Ge4SeS3 (P-1), interstitial Si, an ordered alloy | DD-RSH-CAM | minimum Si–S interatomic distance in charge state +4 2.14 Å | minimum Si–S interatomic distance in charge state +2 2.13 Å | minimum Si–S interatomic distance in charge state 0 2.14 Å | minimum Si–S interatomic distance in charge state -2 2.11 Å